Calculated properties

r²SCAN gives a sheet of aluminum monoselenide (biaxially strained in plane by -1%) an ionization potential (IP) of 6.09 eV.